Task: estimate the r2SCAN result for aluminum arsenide [F-43m] (under uniaxial strain perpendicular to (100), in-plane lattice parameters fixed).
Answer: smallest Christoffel matrix eigenvalue ρv² over all directions at 33% tensile strain 4.2 GPa

Task: estimate the r2SCAN result for NbAl3 [I4/mmm] (D022 structure, in shear on (001) along [110], other stresses relaxed) (remark: past the first instability in r2SCAN).
Answer: stiffness of the softest long-wavelength acoustic mode at a shear strain of 21% 24.8 GPa

Task: estimate the r2SCAN result for boron arsenide [F-43m] (relaxed (111)[11-2] shear, constant hydrostatic P = 8 GPa, stress and strain measured from the pressurized state).
Answer: stiffness of the softest long-wavelength acoustic mode at a shear strain of 35% 8.0 GPa

Task: estimate the r2SCAN result for ZnO [P63mc] (wurtzite structure, under a constant hydrostatic pressure of 8 GPa, in tension along [2-1-10], other stresses relaxed, stress and strain counted from the hydrostatic state).
Answer: smallest Christoffel matrix eigenvalue ρv² over all directions at 13.1% tensile strain 9.0 GPa

Task: estimate the r2SCAN result for ruthenium monosilicide [Pm-3m] (compression ∥ [111], all other σij = 0).
Answer: lowest elastic wave modulus when strained 8% in compression 99.3 GPa and lowest elastic wave modulus when strained 10% in compression 94.4 GPa

Q: What does r2SCAN give for TaAl3 [I4/mmm] (D022 structure, in shear on (110) along [1-10], other stresses relaxed) (remark: past the first instability in r2SCAN)?
A: The stiffness of the softest long-wavelength acoustic mode at a shear strain of 17.5% is 19.0 GPa.

Q: What does r2SCAN give for CuBe [Pm-3m] (in shear on (110) along [1-11], other stresses relaxed) (remark: the structure may change to another form before the highest stress)?
A: The stiffness of the softest long-wavelength acoustic mode at a shear strain of 24.5% is 11.7 GPa.

Task: estimate the r2SCAN result for nickel monoaluminide [Pm-3m] (compression ∥ [100], all other σij = 0) (remark: past the first instability in r2SCAN).
Answer: lowest elastic wave modulus when strained 10% in compression 6.2 GPa